DFT results

Calculations on SiPF7 (P1) with r2SCAN+rVV10 yield a crystallographic density D_x of 2.41 g/cc and a cohesive energy of the solid of 4.62 eV/atom.